Calculated properties

optB88-vdW run on platinum lead fluoride PtPbF6 (space group R-3) finished: electron effective mass m* = 1.32 mₑ
DFT (LDA) run on Ca4Mg2SSe5 (space group C2/m) finished: electron effective mass m* = 0.41 mₑ
DFT (r2SCAN) run on La2OS2 (space group P4/nmm) finished: electron effective mass m* = 0.46 mₑ
hybrid DFT (HSE06) run on lanthanum aluminum sulfide La3AlS6 (space group P3m1) finished: electron effective mass m* = 1.19 mₑ
DFT (PBEsol) run on P2Te5 (space group Fdd2) finished: electron effective mass m* = 0.34 mₑ
EV93 run on Pb2CdSTe2 (space group P-3m1) finished: electron effective mass m* = 0.22 mₑ
DFT (PBEsol) run on Pb3CdSeTe3 (space group Amm2) finished: electron effective mass m* = 0.21 mₑ
SCAN run on MgYNO (space group P4/mmm) finished: electron effective mass m* = 0.30 mₑ
hybrid DFT (HSE06) run on ZrSi3C4 (space group R3m) finished: electron effective mass m* = 0.61 mₑ
DFT (r2SCAN) run on Rb3Cr3SeS5 (space group Cm) (remark: doubtful) finished: electron effective mass m* = 0.56 mₑ
DFT (PBEsol) run on Fr2AgBiBr2Cl4 (space group I4/mmm) finished: electron effective mass m* = 0.33 mₑ
DFT (LDA) run on MgBeSi2As4 (space group I-4) finished: electron effective mass m* = 0.42 mₑ